DFT results

Pb13O10Br6 in #15 | r2SCAN meta-GGA | calculated smallest direct gap 2.45 eV | calculated band-gap energy (incl. SOC) 2.34 eV
ZrTcSb in I4/mmm | r2SCAN meta-GGA | plasma energy 3.68 eV | RMS Fermi velocity 3.89 ×10⁵ m/s | interconnect figure of merit ρλ 15.4 ×10⁻¹⁶ Ω m² | minimum plasma frequency 2.42 eV | largest principal plasma frequency 4.17 eV | ρλ along the most favorable axis 12.1 ×10⁻¹⁶ Ω m²